Calculated properties

Compound; Symmetry; Case; Theory; Remark; Result
Si(100)-(2×1), with one OH and one H on each dimer, and every OH on the same side of the row; -; "band of the N-C stretch of CH2 bonded to C and N (mixed with the C-C stretch of CH3 bonded to C; the lower in wavenumber of 2 such; one mode per cell) at the reacting site after the step O-H* + Hf(NEtMe)4 → O-Hf(NEtMe)3* + HNEtMe, 1.2 nm² cell"; rev-vdW-DF2; the product may have lower forms; band position (harmonic approximation) 855 cm⁻¹
Zn at the Σ13 (431)[-111] symmetric tilt grain boundary in bcc Mo; -; 0.99 solute atoms per nm²; PBEsol; the same calculation in r2SCAN missed its lab check; energy change on moving the solute from its most stable bulk Mo site to the most stable segregation site (negative if bound) -0.38 eV
hexagonal La₂O₃; -; point defect Sc_La, charge -1, spin 1/2, about Cs symmetry, nucleus: La with 7 O at 2.36 to 2.87 Å, 3.8 Å from the atom with the most spin, mean of 2 alike; PBEsol on HSE06 geometries; the cell is far too small for this state; Voronoi atomic spin population ρ 0.063 electrons
(100) facet of HfF₄; -; top Hf atom (originally bonded to 6 F) carrying 4 OiPr (the surface has 4 F fewer), 1.52 nm² cell; r²SCAN+rVV10; a state may be metastable; "Hf Bader charge 2.71 e; sum of the Bader charges of the ligands -2.36 e; Δz of the Hf atom (positive outward) 1.74 Å; shortest surface bond of the Hf atom 2.21 Å; residual coordination number of the Hf atom to the surface 2"
the reaction ZrCpCl3* + Al(CH3)3* → Al(CH3)3Cl* + ZrCpCl2* on Al-terminated D023-ZrAl3(110); -; -; RPBE//rev-vdW-DF2; this method puts whole depositions too far uphill; ΔE_rxn (species adsorbed separately) -0.24 eV
amorphous In-Zn oxide (In:Zn = 1:2); -; "Zn atom (bonded to 3 O; to 4 O without the defect; 2.46 Å from the defect) at an O vacancy (charge 0; the missing O was bonded to 5 Zn; nearest metals Zn at 1.7 Å, Zn at 1.8 Å, Zn at 2.0 Å, Zn at 2.1 Å and Zn at 2.5 Å)"; HSE06 on r²SCAN geometries; "such values missed their lab check; a learned potential made the glass; it may ionize in a larger cell"; C_Q (e²qQ/h) of ⁶⁷Zn 53.9 MHz
CH₃CH₂OH(ads) → CH₂CH₂OH(ads) + H(ads) on Ir(111) with 1.9 nm⁻² of preadsorbed hexafluoroacetylacetonate; -; 1.61 nm² cell, hfac: hexafluoroacetylacetonate; optB88-vdW//rev-vdW-DF2; the same calculation in rev-vdW-DF2 missed its lab check on clean surfaces' barriers; "energy barrier for the surface reaction from the adsorbed initial state 0.80 eV; Ea,rev (from separately adsorbed products) 0.63 eV"
a-Al₂O₃ with 7.2 OH/nm²; -; reaction O-H* + AlMe3 → O-AlMe2* + CH4 (first ligand exchange), 1.11 nm² cell; RPBE//r²SCAN+rVV10; "not checked against measurements; one patch of a glass that a learned potential made"; "ΔE_ads before reaction (negative if bound) -0.73 eV; reaction energy from separated reactants to separated products -2.28 eV; ΔE_rxn from the separated reactants to the adsorbed products, prior to desorption -2.17 eV; desorption energy E_des (gaseous product) -0.11 eV"
intermediate of the gas-phase reaction RuCp2 + Si(OCH3)(OSiH3)3 → Ru(CH3O)Cp + Si(OSiH3)3(cyclo[CHCHCHCHCH]); -; "singlet, with both the old and the new bonds; second reactant: a molecular model of a methoxy group; surface modeled: silica"; r²SCAN-D4//ωB97X-D3(BJ); not checked against measurements; enthalpy at 298 K with respect to the infinitely separated reactants 193.5 kJ/mol
B-Nb₂O₅; -; point defect Ba_Nb; r²SCAN with HSE06 band edges; "the host's gap is unsure; the carriers probably lie mostly on the host's atoms"; "charge-state transition level (-1/-3) referenced to the VBM 2.09 eV; charge-state transition level (-1/-3) under the CBM 1.97 eV"
polar orthorhombic (space group No. 29) Hf₀.₅Zr₀.₅O₂ with Sr on 3.12% of cation sites, compensating V_O on 1.56% and uncompensated V_O on 3.12% of O sites; -; stress-free, one quasi-random Zr16Hf15SrO61 cell, single domain, axis 1 the long one and 3 along the polarization as counted from fluorite; HSE06; not checked against measurements; "elastic stiffness coefficient c44 (Voigt notation) 85 GPa; elastic stiffness coefficient c55 (Voigt notation) 73 GPa; elastic stiffness coefficient c66 (Voigt notation) 114 GPa"
the reaction Mo(cyclo[CCHCHCHCHCH])(C6H6)* → Mo(C6H6)* + cyclo[CCHCHCHCHCH]* on Si-terminated Mo5Si3(110); -; -; optB88-vdW//rev-vdW-DF2; this method puts whole depositions too far uphill; ΔE_rxn (species adsorbed separately) -0.58 eV
O vacancy in amorphous In2O3 (in cells of 150 atoms); -; mean over sites; HSE06 (relaxed in HSE06); "a learned potential made the glass; not checked against measurements; the RPA puts such levels lower in energy; leaves out sites that trap nothing, so probably too deep for the whole film; some of its traps are shallow in r2SCAN, and may ionise in a larger cell"; "charge-state transition level (+2/0) under the CBM -0.95 eV; energy separation EC − ET for the +2/0 transition, each charge state having made any downhill hop -1.07 eV"
polar orthorhombic (Pca21) HfO2 with Y on 3.12% of the cation sites and P on 3.12% of the cation sites; -; stress-free, one quasi-random Hf30YPO64 cell; r²SCAN+rVV10; -; "effective coordination number of Y 6.7; d_mean(Y), bond length 2.262 Å; effective coordination number of Hf 6.6; d_mean(Hf), bond length 2.125 Å; effective coordination number of P 4.0; d_mean(P), bond length 1.570 Å"
TiN(111)/orthorhombic Hf₀.₅Zr₀.₅O₂/TiN(111) stack with 5.6 additional O atoms per nm²; -; "N atom (bonded to 6 Ti at 2.06 to 2.16 Å; 3.0 Å from the defect's centre; 1.1 Å into the electrode from the electrode's outer plane that the polarization points towards) at Cl on O's site (1.5 Å into the orthorhombic Hf0.5Zr0.5O2 from the electrode's outer plane that the polarization points towards) in a stack"; r²SCAN ΔSCF; "atoms' shifts narrowly missed their lab check; one small model of the interface; the oxide has a head-to-head domain wall"; "N 1s XPS peak position in binding energy (EF = 0, calibrated to one measured peak) 397.56 eV; N 1s core-electron binding energy (CEBE) minus its mean inside the electrode without the defect 0.59 eV"
monoclinic Al₇BN₈; Cm; point defect Ir_Al, an ordered alloy, on the 4b site with 4 N neighbours at a mean 1.90 Å; HSE06; -; emission FWHM at 300 K for hole capture in charge state -1 0.64 eV
tetragonal Al₃Ru₂; I4/mmm; freestanding 1.09-nm-thick (110)-oriented thin film, 5 atomic layers; PBEsol on rescaled r²SCAN geometries; not checked against measurements; "E − E_bulk per atom at 0 K 0.352 eV/atom; (E − E_bulk)/A at 0 K (A the nominal surface area) 2.28 J/m^2"
V_O in amorphous In-Al-Zn-O (In:Al:Zn = 3:1:2 at. ratio); -; mean over 5 sites with 3 In + 1 Zn around the O site; HSE06; "a learned potential made the glass; probably too shallow; leaves out levels buried in the valence band; some of its traps are shallow in r2SCAN, and may ionise in a larger cell"; occupied Kohn-Sham defect level with respect to the conduction band edge, charge 0 -1.40 eV
MoSi₂(110) surface step MoO₂Br(a) → MoO₂(a) + Br(a) (tetragonal phase, Mo/Si-terminated); -; -; harmonic transition-state theory on RPBE//rev-vdW-DF2; no saddle, and the path may rise further; "log10(k1/s⁻¹), forward step, T = 200 °C 10.4; log10(k1/s⁻¹), forward step, T = 300 °C 10.7; log10(k1/s⁻¹), forward step, T = 400 °C 10.9; log10(k_rev/s⁻¹) at 300 °C, per site at unit coverages 10.7"
β-Ga₂O₃; C2/m; Ti_Ga-V_O complex, on the Ga site with 6 O neighbours at a mean 2.00 Å and the O site with 3 Ga neighbours at a mean 1.87 Å, net spin 0 μB at charge +1 and 1 μB at charge 0; DD-r²SCAN; "the pair isn't bound at some charges; the host also self-traps holes; such values missed their lab check"; "vertical emission energy for recombination of a valence band hole with the defect in charge state 0 2.66 eV; E_abs for hole photoemission to the valence band from q = +1 (vertical) 5.03 eV"
orthorhombic P; Cmce; black-phosphorus-type structure, axes a < c < b, in tension along [100], other stresses relaxed; rev-vdW-DF2; past the first instability in r2SCAN+rVV10; "true stress at 22.5% tensile strain 17.4 GPa; true stress at 23.6% tensile strain 17.5 GPa; true stress at 25% tensile strain 17.3 GPa; true stress at 27.5% tensile strain 17.2 GPa; true stress at 30% tensile strain 16.8 GPa"
cubic BN; F-43m; Mg_B-V_N complex, charge 0, atom: Mg with 3 N at 1.91 Å and 3 B at 2.36 Å, part of the defect; HSE06 ΔSCF on r²SCAN geometries; "such values missed their lab check, which had only other elements; the frozen core may make Mg's shifts 10 to 20% too large"; Mg 2p XPS chemical shift vs. Mg on the B site (q = -1) 1.52 eV
ordered Hf₀.₅Zr₀.₅O₂; Pc; La_Zr-Si_Hf complex, polar orthorhombic phase, Hf and Zr in alternate (001) planes, charge 0, spin 1/2, about C1 symmetry, nucleus: Hf with 7 O at 1.99 to 2.25 Å, 1.99 Å from the atom with the most spin; r²SCAN on HSE06 geometries; "a lower, rearranged state exists; the isotropic part lacks core polarization"; "¹⁷⁷Hf Fermi contact hyperfine interaction -22.2 MHz; ¹⁷⁷Hf anisotropic hyperfine parameter b (A∥ = a + 2b) -0.65 MHz"
transition state of the gas-phase abstraction Co(EtCp)2 + OH → Co(cyclo[C(CHCH3)CHCHCHCH])(EtCp) + H2O; -; triplet path; ωB97X-D3(BJ); -; "imaginary frequency magnitude 1326 cm⁻¹; additional inter-reactant Co–O bond distance 1.89 Å; Co–O Mayer BO (additional inter-reactant bond) 0.59; Hirshfeld fragment charge (first reactant) 0.12 e; total spin population on the atoms of the first reactant 1.93"